Simulation summary

CaGeN2 [R-3m] | HSE06 | calculated least direct gap: 3.21 eV | calculated band gap with spin-orbit coupling: 3.21 eV | density: 5.26 g/cm³ | energy above competing phases: 330 meV/atom
Y2ZnSe4 [Cmcm] | r²SCAN+rVV10 | calculated least direct gap: 2.04 eV
chalcopyrite-type ZnSnP₂ | HSE06 | calculated least direct gap: 1.73 eV [lab value: band gap 1.66 eV (chalcopyrite, at Γ)]
HgCdSi₂As₄ [Pc, monoclinic] | HSE06 | calculated least direct gap: 0.88 eV
Mg₃Zn₅Pt₄O₁₆ [P2/m, monoclinic] | HSE06 | calculated least direct gap: 2.72 eV | calculated band gap with spin-orbit coupling: 2.78 eV | density: 7.73 g/cm³ | energy above competing phases: 9 meV/atom
LiTlCd₂Te₄ [Pmn2₁, orthorhombic] | HSE06 | calculated least direct gap: 1.44 eV
rhombohedral LaOF | HSE06 | calculated least direct gap: 5.85 eV | calculated band gap with spin-orbit coupling: 5.85 eV
CaAg₂SiS₄ [I222, orthorhombic] | HSE06 | calculated least direct gap: 1.99 eV